Q: What does r2SCAN+rVV10 give for BuNH2 adsorbed on bare β-Mo2N(001) (coverage 0.69 per nm², intact) (remark: the surface is metastable, as it has a lower form)?
A: The q_ads (Bader, net) is 0.00 e and the adsorbate-induced work function change is -0.76 eV.

Q: What does DFT-HSE06 give for the molybdenum interstitial (Mo_{i}) in B4C (tetraboron carbide) (Cm) (with the pure elements as reservoirs) (remark: a lower state may be missing; a hybrid suits this metal reservoir poorly; not checked against measurements)?
A: The defect formation energy ΔH_D,q (q = -2, E_F = E_V) is 12.46 eV.

Q: What does r2SCAN+rVV10 give for β-Si3N4(0001) terminated with 6.0 NH2 and 6.0 NH per nm², at an adsorbed HF coverage of 1.3 per nm² (1.50 nm² cell)?
A: The mean Bader charge of lifted surface N bonded to 1 H from the added atoms, before modification is -1.57 e and the Bader charge after modification (mean), lifted surface N bonded to 1 added H is -1.10 e.

Q: What does HSE06 on r2SCAN geometries give for an O atom (bonded to 3 Ga; 2.81 Å from the defect) (the higher in coupling of 2 such) at interstitial H (charge -1; as H on metal; nearest metals Ga at 1.6 Å, Ga at 2.2 Å, Ga at 2.5 Å, Ga at 2.6 Å and Ga at 3.2 Å) in amorphous Ga2O3 (remark: such values missed their lab check; a learned potential made the glass; usually not the lowest form at this charge; includes a lasting rearrangement of the glass)?
A: The nuclear quadrupole coupling constant C_Q of ¹⁷O is 6.28 MHz.

Task: estimate the ωB97M-V//r2SCAN+rVV10 result for HCl adsorption on the pristine 2×1 diamond(100) surface with symmetric dimers (coverage 0.99 per nm², intact) (remark: the same calculation in r2SCAN+rVV10 missed its lab check; at best metastable, as a reacted form is lower in r2SCAN+rVV10).
Answer: E_slab+ads − E_slab − E_ads,free -0.17 eV

Task: estimate the LAK on r2SCAN geometries result for an O atom (bonded to 1 In and 2 Ga at 1.85 to 2.15 Å) in amorphous In-Ga oxide (In:Ga = 1:1) (defect-free, quenched sample 3) (remark: such values missed their lab check; a learned potential made the glass).
Answer: nuclear quadrupole coupling constant C_Q of ¹⁷O 3.81 MHz

Task: estimate the DFT-r2SCAN result for wz-GaN:Zn,Hf with 8.33% Zn and 8.33% Hf as percentages of all cation sites (stress-free, one quasi-random Ga40Zn4Hf4N48 cell, uniform polarization reversal through the layered hexagonal structure) (remark: not checked against measurements).
Answer: barrier height for polarization switching 370.0 meV per formula unit, energy of the polarization-reversed state with respect to the starting state, for a fixed dopant arrangement 1.1 meV per formula unit and spontaneous polarization P_s (half the switched charge along c) 127.0 μC/cm2

Q: What does harmonic transition-state theory on rev-vdW-DF2 give for HCOOH* + O* -> HCOO* + OH* on Mo (321) (remark: this method missed its lab check on barriers)?
A: The log10 of the forward rate coefficient in s⁻¹ per surface site at 200 °C, for unit coverages of the reactants is 11.6, the log10 of the forward rate coefficient in s⁻¹ per surface site at 300 °C, for unit coverages of the reactants is 11.7, the log10 of the forward rate coefficient in s⁻¹ per surface site at 400 °C, for unit coverages of the reactants is 11.7 and the lg(k_rev/s⁻¹) at 300 °C, site-normalised, unit coverages is 5.7.

Task: estimate the r2SCAN+rVV10 result for the reaction Si2H6(g) → SiH3* + SiH3* (dissociative adsorption) at the two atoms of one dimer (bare Si and bare Si) on Si0.5Ge0.5(001) 2×1 surface with spectator H adatoms away from the reaction site, its in-plane lattice fixed to that of Si (−2.0% strain) (2.36 nm² cell) (remark: one random arrangement of the alloy).
Answer: ΔE_ZPE of the intrinsic activation barrier (adsorbed state → TS) -0.04 eV, ZPE correction to the transition state energy, referenced to the separated reactants -0.01 eV, change in zero-point energy on adsorption, before reaction 0.03 eV and zero-point vibrational energy (ZPVE) correction to the reaction energy of the product relative to the separated reactants 0.04 eV

Q: What does rev-vdW-DF2//r2SCAN+rVV10 give for the reaction O-H* + MoCl5 → O-MoCl4* + HCl at a full inhibitor layer of (dimethylamino)trimethylsilane (bound by SiMe3(NMe2) + H* → SiC3H9* + C2H7N; 2.7 per nm²) on amorphous WO3 with 4.1 OH/nm² (model of the native oxide on W) (1.46 nm² cell) (remark: not checked against measurements; a product has no bond to the surface, and might desorb; a surface atom is drawn up, over an unknown barrier; its electronic state is in doubt; may be too low, as electrons probably enter the slab's coarsely sampled conduction band; one patch of a glass that a learned potential made)?
A: The reaction energy with the products still adsorbed, referenced to the separated reactants is -0.45 eV.

Q: What does ωB97M-V/SMD//B3LYP-D4 give for the first intermediate in the aqueous cleavage of the Si-N bond of Si(NH2)3-N(SiH3)2 (a cluster model of silicon nitride) by H3PO4 (3 further explicit waters, etchant at 1 mol/L, associative path; at this point: adduct)?
A: The Wiberg bond index (WBI) for the Si-N bond to the departing group is 0.67, the IAO partial charge of the central Si is 1.71 e, the IAO charge on the leaving N is -1.34 e and the WBI(Si–O, new bond) is 0.49.

Task: estimate the DFT-r2SCAN result for zinc-site hafnium (Hf_{Zn}) in ordered inverse spinel dizinc stannate (P4122) (on the 4a site with 6 O neighbours at a mean 2.13 Å).
Answer: nearest-neighbour Hf–O distance, charge state +2 2.01 Å and Hf off-site displacement, q = +2 0.05 Å

Task: estimate the PW6B95-D3(BJ)//ωB97X-D3(BJ) result for the gas-phase reaction MoCl5 + SiF(OH)(OSiH3)2 → Mo(OSiF(OSiH3)2)Cl4 + HCl (second reactant: a molecular model of a silanol beside a fluoride; surface modeled: silica) (remark: not checked against measurements).
Answer: enthalpy barrier at 298 K with respect to the free reactants on the doublet potential energy surface -3.9 kJ/mol

Task: estimate the DFT-HSE06 result for a N3≡Si• dangling bond near the Si3N4/Al0.25Ga0.75N polar-face interfaces (1.0 Å into the amorphous Si3N4 from interface 2, the N face, (000-1), of Al0.25Ga0.75N against Si3N4, total charge +1, reaction: Si-H + H on an anion → bare Si + H2) (remark: one path at one site in one model; the bonds that change differ from those named; the end is hardly a minimum; not checked against measurements).
Answer: reverse barrier 0.02 eV and energy of the final state relative to the initial state 1.85 eV

Task: estimate the DFT-r2SCAN result for an interstitial O2 molecule in amorphous In-Ga oxide (In:Ga = 2:1) (charge -1, as a superoxide ion, with O bonded to Ga at 2.10 Å, Ga at 2.19 Å, and O bonded to In at 2.64 Å) (remark: a learned potential made the glass).
Answer: oxygen–oxygen bond length 1.324 Å, highest harmonic LVM wavenumber of the defect in a rigid host 1164 cm⁻¹ and mean q_Bader of that O -0.41 e

Task: estimate the DFT-PBEsol result for antipolar orthorhombic (Pbca) HfO2 with Ce on 6.25% of the cation sites (clamped to the polar phase's (111) plane at 0% biaxial strain, in its own lowest orientation, one quasi-random Hf30Ce2O64 cell) (remark: not checked against measurements).
Answer: calculated band gap E_g (counting any defect levels) 2.2 eV

Q: What does PBEsol on r2SCAN+rVV10 geometries give for a free-standing (101) film of 2 cation layers cut from tetragonal (P42/nmc) ZrO2 (indexed on a 3.6 × 3.6 × 5.2 Å cell, bare) (remark: not checked against measurements)?
A: The γ_surf (mean of both faces) is 1.1 J/m^2, the total energy relative to the bulk m-phase (P21/c) is 887.1 meV per cation, the parent-crystal ΔE vs. bulk monoclinic (P21/c) is 78.7 meV per cation and the abs. face-to-face vacuum-level offset is 0.00 eV.

Task: estimate the rev-vdW-DF2 result for gaseous Cu2(C11H23N2O)2 in the saturated vapor over solid Cu2(C11H23N2O)2 (C11H23N2O has SMILES CC(C)N=C([N-]C(C)C)OC(C)(C)C) (molecular crystal, space group Pbca, 4 formula units per primitive cell) (remark: this method missed its lab check on differences between like compounds; melting and decomposition are ignored; this method overstates metal-organics' vapor pressures, on average over tenfold; this functional's sublimation energies depend on the pseudopotentials).
Answer: molar fraction at a saturation vapour pressure of 1 Torr 1

Q: What does r2SCAN+rVV10 give for the reaction B-O + H2 → B-H + H-O of one molecule with one B-O bond in borophosphosilicate glass with a 3:2:14 molar ratio of boron to phosphorus to silicon (model composition Si28B6P4O75) (at one 1.35 Å bond picked as typical, with the attacked B bonded to 3 O, and the leaving O to 1 B and 1 Si at an angle of 142° to the bond) (remark: this method missed its lab check on reaction energies; the glass is a bond-switching model)?
A: The reaction energy relative to the gas-phase molecule and the pristine glass (negative = exothermic) is 0.91 eV.

Task: estimate the r2SCAN-D4//ωB97X-D3(BJ) result for gaseous NbOCl2 (name: dichlorooxoniobium) (remark: not checked against measurements).
Answer: VIE 8.92 eV, adiabatic ionization energy 8.53 eV and vertical electron affinity EA_v 1.74 eV

Task: estimate the rev-vdW-DF2//r2SCAN+rVV10 result for the reaction Zr(NMe2)4 → C8H23N4Zr* + H* (by C-H scission; Zr(NMe2)4 = tetrakis(dimethylamido)zirconium) at a full inhibitor layer of acetic acid (bound by AcOH → C2H3O2* + ½ H2; 6.7 per nm²) on clean (111) facet of Cu (1.48 nm² cell) (remark: not checked against measurements; an unconfirmed saddle; the inhibitors move aside, over an unknown barrier).
Answer: apparent activation energy relative to the separated reactants 0.87 eV, activation energy E_a referenced to the adsorbed state 1.35 eV and ΔE‡ shift of the TS level by the inhibitor (inhibited − uninhibited, best site on each) 1.55 eV

Task: estimate the rev-vdW-DF2//r2SCAN+rVV10 result for HfCl4 adsorbed on a full inhibitor layer of HCOOH (bound by HCOOH + OH* → CHO2* + H2O; 4.1 per nm²) on a-SiO2 with a surface OH coverage of 4.1 per nm² (1.45 nm² cell) (remark: not checked against measurements; one patch of a glass that a learned potential made; the slab has a lower form).
Answer: non-dissociative adsorption energy (negative if bound) -1.01 eV

Task: estimate the r2SCAN+rVV10 result for Ba-doped, O-deficient tetragonal HfO2 (P42/nmc) with Ba on 3.12% of cation sites and compensating vacancies on 1.56% of O sites (clamped to the polar phase's (001) plane at -1% biaxial strain, in its own lowest orientation, one quasi-random Hf31BaO63 cell) (remark: the tetragonal cell is distorted, and is tetragonal only on average).
Answer: effective coordination number around Ba 8.4, mean Ba bond length 2.619 Å, effective coordination number around Hf 6.7, mean Hf bond length 2.131 Å, effective coordination number around O 3.3 and mean O bond length 2.136 Å

Q: What does TASK on r2SCAN geometries give for GaN (P63mc) with Be on 2.78% of the Ga sites (1.2×10²¹ cm⁻³) (periodic array of neutral dopants, at the undoped r2SCAN lattice, no spin-orbit coupling) (remark: the same calculation in HSE06 missed its lab check)?
A: The calculated energy gap change of the dopant-free host with an equal number of holes in a homogeneous neutralizing background is 0.035 eV, the absorption-edge upshift ΔE (undoped host + jellium, same hole concentration p) is 0.312 eV, the optical effective mass for the same hole doping modelled by a uniform neutralising background instead of dopants is 1.40 m_e and the unscreened Drude plasma frequency of the pure host with equivalent jellium-compensated hole doping is 1.10 eV.